## 4H-CSi, point defect Al_C, 4H polytype, hexagonal (h) C site, charge +1, 2 unpaired electrons
GGA-PBEsol results
remark: its small supercell probably lowers the symmetry; from a small supercell, whose images affect the defect strongly; sensitive to a small gap between the defect's levels
bond-stretching force constant k between Al and its nearest Si neighbor: 14.8 eV/Å²
k_stretch(Al–Si) for the 2nd–3rd closest Si atoms to Al: 11.1 eV/Å²
bond-stretching force constant k between Al and its 4th closest Si atom: 11.9 eV/Å²